First-principles data

With DFT-r2SCAN, we obtain for AlNi6Co [No. 123] a CIELAB lightness L* of 85, a redness (a*) of -1, a CIELAB yellow-blue coordinate b* of 2 and a CIE 1976 a,b chroma of 2.

With DFT-r2SCAN, we obtain for In4NiBa [No. 63] a formation energy of -0.4 eV per atom.

Calculations on BiSb3 [Pmm2] with r²SCAN+rVV10 yield a D(EF) of 0.069 per eV per atom.

Calculations on Sn4Ti3Zr2 [No. 14] with DFT-r2SCAN yield a number of 4d electrons per zirconium atom in filled states of 3.2, an occupied Zr 4d band center relative to the Fermi level of -1.78 eV, a number of 3d electrons per titanium atom in filled states of 3.0, an occupied Ti 3d band center relative to the Fermi level of -1.35 eV, a number of 5s electrons per tin atom in filled states of 1.3 and an occupied Sn 5s band center relative to the Fermi level of -7.98 eV.

Calculations on CeHg3Se2F6 [C2/m] with r²SCAN + SOC yield a valence-band spin splitting of 0.00 meV, a valence-band spin-splitting coefficient α of 0.00 eV Å, a spin-orbit-induced spin splitting in the conduction band of 0.00 meV and a linear spin-splitting coefficient of the conduction band of 0.00 eV Å.

Calculations on Al3Pd2Mg2 [No. 12] with DFT-r2SCAN yield an average volume of magnesium atoms by Bader partitioning of 6.5 Å³, an average volume of palladium atoms by Bader partitioning of 34.0 Å³ and an average volume of aluminum atoms by Bader partitioning of 12.9 Å³.

With DFT-r2SCAN, we obtain for Zn3Ag [No. 44] an unscreened Drude plasma energy of 8.87 eV, an unscreened plasma energy (minimum over polarisation directions) of 8.69 eV, a lowest plasmon energy of 11.52 eV, a negative of the ratio of the real to the imaginary part of the permittivity at 633 nm of 0.20, a solar absorptance at zero transmittance of 24 % and a visible light transmittance of a 10 nm film of 13 %.

Calculations on ZnIr3Ca2Si4 [No. 115] with DFT-r2SCAN yield a spectral width of the indefinite-permittivity range of 0.00 eV and a mean imaginary dielectric constant ε₂ due to interband transitions at wavelengths of 800 to 2500 nm of 46.

Calculations on Ir3Ba2SbO12 [No. 5] with DFT-r2SCAN yield an electric field gradient Vzz at Ba of 2.56 ×10²¹ V/m², an asymmetry parameter of the electric field gradient at Ba of 0.77, a magnitude of CQ(Ba) of 14.6 MHz, a maximum barium nuclear quadrupole resonance (NQR) frequency of 7.98 MHz, an electric field gradient Vzz at Sb of 4.63 ×10²¹ V/m² and an asymmetry parameter of the electric field gradient at Sb of 0.21.

With DFT-r2SCAN, we obtain for Cs3Ca2PaO6 [C2/m] an electric field gradient Vzz at Ca of 3.28 ×10²¹ V/m², an asymmetry parameter of the electric field gradient at Ca of 0.07, a magnitude of CQ(Ca) of 3.24 MHz, a maximum calcium nuclear quadrupole resonance (NQR) frequency of 0.694 MHz, an electric field gradient Vzz at Pa of 47.2 ×10²¹ V/m² and an asymmetry parameter of the electric field gradient at Pa of 0.03.

With DFT-r2SCAN, we obtain for Fe4Zr3Ge2 [No. 189] a number of 4d electrons per zirconium atom in filled states of 3.2, an occupied Zr 4d band center relative to the Fermi level of -2.24 eV, a number of 3d electrons per iron atom in filled states of 6.7, an occupied Fe 3d band center relative to the Fermi level of -2.45 eV, a number of 4s electrons per germanium atom in filled states of 1.3 and an occupied Ge 4s band center relative to the Fermi level of -9.23 eV.

With DFT-r2SCAN, we obtain for Zn4ScBa [No. 191] a number of 5p electrons per barium atom in filled states of 6.0, an occupied Ba 5p band center relative to the Fermi level of -14.03 eV, a number of 3d electrons per scandium atom in filled states of 2.3, an occupied Sc 3d band center relative to the Fermi level of -1.60 eV, a number of 3d electrons per zinc atom in filled states of 10 and an occupied Zn 3d band center relative to the Fermi level of -7.22 eV.

With DFT-r2SCAN, we obtain for Ba2Ag5CmS6 [C2/m] an avg. Bader charge (Ag) of 0.34 e, an avg. Bader charge (Ba) of 1.49 e, a mean net atomic charge of curium from Bader analysis of 1.84 e and an avg. Bader charge (S) of -1.09 e.

Calculations on CuCsCl2 [No. 166] with r²SCAN+rVV10 yield an electron density-of-states effective mass of 0.69 m_0, a conduction-band effective DOS at room temperature of 1.4e+19 cm⁻³, an energy difference between the first and second conduction bands of 2.76 eV, a hole effective mass mp* of 13 m_0, a density of states effective mass of holes of 21 m_0 and a NV (300 K) of 2.4e+21 cm⁻³.

Calculations on VFeTe4 [No. 12] with r²SCAN+rVV10 yield a magnitude of ms(Fe) with SOC of 2.52 μB and a magnitude of ms(V) with SOC of 1.74 μB.

Calculations on SnAl5Ca3Ba2 [No. 187] with DFT-r2SCAN yield a product of resistivity and electron mean free path along the least favourable axis of 105 ×10⁻¹⁶ Ω m².